First-principles data

When PtF2 [P42/mnm, No. 136] (in the NiF2 lattice) is calculated with HSE06 (remark: doubtful: a missing or small moment may come from starting with too little spin, or none), the calculated electronic band gap is 0.00 eV. When CsAlSe3 [Cc, No. 9] is calculated with HSE06, the formation energy is -1.07 eV/atom. When C4H7BrClNS2 [Cc, No. 9] (P = 2 GPa) is calculated with HSE06+D3, the atomic volume is 11.8 A^3/atom. We ran SCAN+rVV10 on PdPt5Ge3 [Amm2, No. 38] and found that its N(E) within ~0.2 eV of EF is 0.200 states/eV per atom.